When the reaction [C6H5N]H* + AlMe3 → [C6H5N]AlMe2* + CH4 (AlMe3 = trimethylaluminium) at a full inhibitor layer of aniline (bound by aniline + OH* → C6H6N* + H2O; 4.5 per nm²), less one molecule per cell, on amorphous Al2O3 with 7.2 OH/nm² (lateral cell area 1.11 nm², under 10 Pa of gas) is calculated with transition-state theory on HSE06-D3(BJ)//r²SCAN+rVV10 (remark: not checked against measurements; one patch of a glass that a learned potential made; the slab has a lower form; with estimated vibrations), the log10 of the net rate per site in s⁻¹, ignoring competing reactions (150 °C) is -2.6, the log10 of the net rate per site in s⁻¹, ignoring competing reactions (250 °C) is -2.6 and the log10 of the net rate per site in s⁻¹, ignoring competing reactions (350 °C) is -2.5. We ran CCSD(T)//ωB97X-D3(BJ) on gaseous AlMe(OH)2 (name: dihydroxo(methyl)aluminium) (remark: not checked against measurements) and found that its vertical ionization energy is 11.06 eV and its adiabatic ionization energy is 9.74 eV. We ran HSE06 hybrid DFT on amorphous InGaZnO4 (quenching rate = 3 K/ps) with one O atom replaced by N (parent site O, CN = 3: Ga (1.87 Å), Zn (2.06 Å), In (2.12 Å)) (remark: a learned potential made the glass; not checked against measurements, and a related check on crystals missed; the RPA puts such levels lower in energy; one site in one model) and found that its transition level below conduction band (+1/-1) is 1.07 eV. When a Ru atom (bonded to 10 C) of gaseous bis(ethylcyclopentadienyl)ruthenium (Ru(EtCp)2) (molecule in vacuo) is calculated with r²SCAN on r²SCAN+rVV10 geometries, the Bader charge of Ru (ground state) is 0.59 e and the Bader charge of Ru (with the core hole, counting its charge) is 0.37 e.